Formula, Space group, System, Functional, Remark, Result, expt.
Sr2CuAgF8, "Fmmm, orthorhombic", -, r2SCAN meta-GGA, -, largest normal-mode wavenumber at the simulation cell's Brillouin-zone center 474.7 cm-1, -
YCu2GeAs, I4mm, -, HSE06 hybrid DFT, -, theoretical band gap Eg 0.00 eV, -
NbAl5, "R-3c, rhombohedral", -, AM05, doubtful: it includes the strain energy of another functional's geometry, formation energy per atom -0.24 eV/atom, -
BaTeF6, Fm-3m, -, SevenNet-0 (machine-learned potential), -, formation energy per atom -2.70 eV/atom, -
Ta2CoAl3, "R-3m, rhombohedral", P = 7.5 GPa, r2SCAN meta-GGA, -, basal-plane resistivity due to electron-phonon scattering at 300 K 37.96 micro-ohm cm; c-axis electron-phonon resistivity at 300 K 28.88 micro-ohm cm; λep 0.363; electron mean free path (EMFP) at 300 K 4.265 nm, -
Ba2ZrSnO6, "Fm-3m, cubic", -, HSE06 hybrid DFT, -, theoretical density 6.725 g cm⁻³; nearest-neighbor distance averaged over all atoms 2.243 Å; lattice constant a 8.308 Å; average nearest-neighbor distance around Ba (CN = 12) 2.937 Å, -
BaSrCa2P2O, "I4mm, tetragonal", uniaxial strain ε = -0.5% along [001], DFT-LDA, -, "energy relative to the unstrained structure 0.208 meV/atom; σ (uniaxial, tension positive) -0.496 GPa", -
Na4Br3I, "Pm-3m, cubic", -, PBE0, -, incompressibility 19 GPa, -
Cd3Be2S4Se, R3m, -, MACE-MPA-0 (machine-learned potential), -, modulus of rigidity (Hill average) 16.53 GPa; isotropic Young's modulus in the Voigt–Reuss–Hill (VRH) scheme 45.34 GPa; C11 76.97 GPa; C12 44.31 GPa; C13 41.54 GPa; C33 133.8 GPa, -
GaAlN2, P4/mmm, at 12 GPa, PET-OMat-S (machine-learned potential), -, average volume per atom 8.7 Å³/atom, -
AcCuSO6, "P312, trigonal", -, PBEsol+SOC, -, magnetization M 0.22 Bohr magnetons per atom, -
TlClBr2, "P1, triclinic", -, HSE06+D3(BJ), -, average electron effective mass 0.40 m₀, -
RbNaZrF6, "P312, trigonal", -, PET-MAD-S 1.6 (machine-learned potential), -, incompressibility 23 GPa, -
Pt3In, "R-3m, rhombohedral", -, r2SCAN meta-GGA, -, lattice constant a 5.679 Å; unit-cell parameter c 6.950 Å; theoretical density 17.97 g cm⁻³; nearest-neighbor distance averaged over all atoms 2.838 Å; average nearest-neighbor distance around In (CN = 12) 2.839 Å, "Pt3In (yixunite, Pm-3m): density 18.33 g/cm³ (given as specific gravity)"
PbSnSSe, "R3m, rhombohedral", +1.6% (0001) biaxial strain, HSE06 hybrid DFT, -, average volume per atom 27.4 Å³/atom, -
MgHgTe2, "R3m, rhombohedral", -, revM06, -, theoretical band gap Eg 2.51 eV, -
CaSrGaSi, Amm2, -, HSE06 hybrid DFT, doubtful: it includes the strain energy of another functional's geometry, formation energy per atom -0.49 eV/atom, -
KSnAlF6, P1, -, HSE06 hybrid DFT, -, theoretical Eg (direct) 6.174 eV; harmonic mean of the directional hole effective masses 1.989 m₀, -
Bi2SnSe5, "P1, triclinic", -, rVV10, -, theoretical density 5.798 g cm⁻³; nearest-neighbor distance averaged over all atoms 2.661 Å; lattice constant a 6.411 Å; unit-cell parameter b 7.057 Å; unit-cell parameter c 7.159 Å; ⟨d⟩ from the Bi site to its 3 NNs 2.808 Å, -
CsRbCdCa2O4, Cm, -, r2SCAN meta-GGA, -, theoretical density 4.389 g cm⁻³; nearest-neighbor distance averaged over all atoms 2.401 Å; lattice constant a 14.66 Å; unit-cell parameter b 3.659 Å; unit-cell parameter c 7.106 Å; interaxial angle β in the conventional cell 109.5 °, -
MgTiRhIn, F-43m, on the lattice of MgTiRhAl, HSE06 hybrid DFT, -, theoretical band gap Eg 1.03 eV, -
Sc2TiZn6, "P6/mmm, hexagonal", -, MACE-MPA-0 (machine-learned potential), -, C44 47.35 GPa; Poisson's ratio νH in the Hill approximation 0.225; aggregate compressional wave velocity VP 5.133 km s⁻¹; transverse elastic wave velocity in the polycrystal 3.059 km s⁻¹; Debye temperature (elastic) 395.2 K, -
aluminum arsenate, "Cmmm, orthorhombic", -, HSE06 hybrid DFT, -, theoretical Eg (direct) 3.670 eV; harmonic mean of the directional hole effective masses 1.267 m₀, -
Nb3TaMo4, "P4/mmm, tetragonal", -, r2SCAN meta-GGA, -, theoretical density 10.51 g cm⁻³; nearest-neighbor distance averaged over all atoms 2.786 Å; lattice constant a 3.218 Å; unit-cell parameter c 12.87 Å; ⟨d⟩ from the Ta site to its 8 NNs 2.788 Å, -